DFT results

Calculations on HfScAs (Pmm2, no. 25) with PBEsol (remark: doubtful) yield an energy of mixing from Sc2As and Hf2As in the P4/nmm structure of 36.23 meV/atom.